Simulation summary

We ran hybrid DFT (HSE06) on MnKCsF4 (I4mm) (lattice fixed to that of RbKMnF4) and found that its calculated band gap is 4.46 eV.
When GeZn3O4 (P3m1) is calculated with DFT (LDA), the hole mass (harmonic mean over directions) is 2.176 m_e.